Calculated properties

Calculations on BiSbSSeTe [#6] with PBEsol+D3 (remark: doubtful: it includes the strain energy of another functional's geometry) yield a mixing enthalpy with respect to Pm Sb₂SSeTe and Pm Bi₂SSeTe of -9.003 meV/atom.